First-principles data

r2SCAN meta-GGA predicts that YCo3B2 [P6/mmm] has a crystal density of 7.40 g/cm3, a ΔE vs. competing phases of 34 meV per atom, a cohesion energy of 5.52 eV/atom and an electronic density of states at the Fermi level N(EF) of 0.32 per eV per atom.
r2SCAN meta-GGA predicts that Ca2 O3 Zr1 [P63/mmc, No. 194] has a calculated band gap of 0.68 eV.